Simulation summary

Crystal, Space group, Case, Functional, Result
FeCo4Pt6Rh, Pmm2, -, hybrid DFT (HSE06), electronic DOS in a window of about ±0.4 eV centered on the Fermi energy 0.399 states/eV per atom; spin polarization ratio near the Fermi energy -34.24 %; maximum site-projected spin moment 3.669 μ_B
Zr₈Cu₂AsP, P4/m, -, AM05, electronic DOS in a window of about ±0.4 eV centered on the Fermi energy 0.922 states/eV per atom
HgScAu, P6̄2m, -, DFT (PBEsol), electronic DOS in a window of about ±0.4 eV centered on the Fermi energy 0.668 states/eV per atom; G_Hill 31.09 GPa; VRH Young's modulus 84.82 GPa; second-order elastic constant C11 174.9 GPa; second-order elastic constant C12 107.5 GPa; second-order elastic constant C13 87.81 GPa
IrCo₂, P3̄m1, "biaxial ε_∥ = +2.4%, (0001) plane", r2SCAN+rVV10, electronic DOS in a window of about ±0.4 eV centered on the Fermi energy 1.170 states/eV per atom; maximum site-projected spin moment 1.955 μ_B
MnFeCo3Ni3, Cccm, -, hybrid DFT (HSE06), electronic DOS in a window of about ±0.4 eV centered on the Fermi energy 0.248 states/eV per atom; spin polarization ratio near the Fermi energy -18.75 %; maximum site-projected spin moment 3.729 μ_B
HfTi₃MoS₁₀, P3m1, constrained to the HfTi₃MoSe₁₀ lattice, MS-B86bl, electronic DOS in a window of about ±0.4 eV centered on the Fermi energy 0.305 states/eV per atom
Mg4Sc6HfZr, I4/mmm, -, hybrid DFT (HSE06), electronic DOS in a window of about ±0.4 eV centered on the Fermi energy 0.721 states/eV per atom
Ta₂Sn₃S₁₀, P3̄m1, constrained to the Ta₂Sn₃Se₁₀ lattice, DFT (LDA), electronic DOS in a window of about ±0.4 eV centered on the Fermi energy 0.340 states/eV per atom